First-principles data

ordered In₀.₂₅Al₀.₇₅As [P4̄3m], [001] axis strained uniaxially by +1.5%
functional: RPBE
hole effective mass (harmonic mean over directions): 0.190 m_e

LiLaSn₂O₆ [Fm3̄m]
functional: WC
remark: doubtful
hole effective mass (harmonic mean over directions): 1.233 m_e

Si₂CO₆ [C2], (001) biaxial strain, ε = -0.5%
functional: DFT-LDA
hole effective mass (harmonic mean over directions): 2.774 m_e
strain energy E_s: 0.391 meV per atom
average in-plane stress (tensile positive): -0.815 GPa

Ba2ZrTiO6 [P4/mmm], at 4 GPa
functional: DFT (PBEsol)
remark: doubtful
hole effective mass (harmonic mean over directions): 1.200 m_e

CsRbMnCl₄ [I4mm], ferromagnetic configuration
functional: DFT (PBE)
hole effective mass (harmonic mean over directions): 0.659 m_e
VRH shear modulus G: 8.03 GPa
aggregate Young's modulus Y (VRH): 20.95 GPa
elastic constant C11: 32.36 GPa
elastic constant C12: 9.63 GPa
elastic constant C13: 11.28 GPa

YScTa₂O₈ [P2]
functional: DFT (PBE)
remark: doubtful
hole effective mass (harmonic mean over directions): 2.846 m_e

ordered Na₀.₆Li₀.₄F [R3̄m], [0001] axis strained uniaxially by +3%
functional: DFT (PBE)
remark: doubtful
hole effective mass (harmonic mean over directions): 2.748 m_e

CsKTeCl6 [F-43m], +2% uniaxial strain along [110]
functional: DFT (PBEsol)
remark: doubtful
hole effective mass (harmonic mean over directions): 2.474 m_e

Ta2O5 [Cmmm], +3% shear strain between [010] and [100]
functional: DFT (PBE)
hole effective mass (harmonic mean over directions): 1.956 m_e

ordered W₀.₅Mo₀.₅Se₂ [C2/m], [010] axis strained uniaxially by -3%
functional: PBE+D3(BJ)
hole effective mass (harmonic mean over directions): 0.987 m_e
strain energy E_s: 11.37 meV per atom
σ (uniaxial, tension positive): -6.276 GPa

strontium aluminum tantalate [P4/mmm], (001) biaxial strain, ε = +2%
functional: DFT-LDA
hole effective mass (harmonic mean over directions): 1.279 m_e

Li₃NbS₄ [P4̄3m], (001) biaxial strain, ε = +2.25%
functional: DFT (PBE)
remark: doubtful
hole effective mass (harmonic mean over directions): 2.193 m_e

W₂MoO₉ [Cmmm]
functional: rSCAN
remark: doubtful
hole effective mass (harmonic mean over directions): 1.850 m_e

ordered Sn₁.₅Si₁.₅N₄ [Pm], (010) biaxial strain, ε = -1.2%
functional: revTPSS
remark: doubtful
hole effective mass (harmonic mean over directions): 2.359 m_e

SnSi₅C₆ [P3m1], (0001) biaxial strain, ε = -2.4%
functional: PBE+D3
hole effective mass (harmonic mean over directions): 0.611 m_e
strain energy E_s: 22.15 meV per atom
average in-plane stress (tensile positive): -13.77 GPa

ordered Mg₀.₅Zn₀.₅O [Pm]
functional: DFT-LDA
hole effective mass (harmonic mean over directions): 1.044 m_e

tetragonal Ruddlesden-Popper Sr₃Hf₂O₇, [110] axis strained uniaxially by -1%
functional: DFT (PBEsol)
hole effective mass (harmonic mean over directions): 1.354 m_e
strain energy E_s: 0.963 meV per atom
σ (uniaxial, tension positive): -1.993 GPa

Cd₆Te₅Se [P31m]
functional: DFT (PBE)
hole effective mass (harmonic mean over directions): 0.161 m_e

ZrSnO₄ [Cmmm]
functional: DFT (PBE)
hole effective mass (harmonic mean over directions): 1.792 m_e

Sc2GaAlO6 [R3]
functional: r2SCAN meta-GGA
remark: doubtful
hole effective mass (harmonic mean over directions): 1.142 m_e

MgB₂Br₈ [P3̄m1]
functional: PBEsol+D3
remark: doubtful
hole effective mass (harmonic mean over directions): 1.190 m_e

B₄N₃As [P6̄m2]
functional: rev-vdW-DF2
hole effective mass (harmonic mean over directions): 0.066 m_e

ordered Sc₀.₂₅In₀.₅Ga₀.₂₅N [P3m1], (0001) biaxial strain, ε = -2.4%
functional: DFT (PBE)
hole effective mass (harmonic mean over directions): 0.585 m_e
strain energy E_s: 14.06 meV per atom
average in-plane stress (tensile positive): -6.485 GPa

MgCdGa4O8 [F-43m]
functional: DFT-LDA
remark: doubtful
hole effective mass (harmonic mean over directions): 3.175 m_e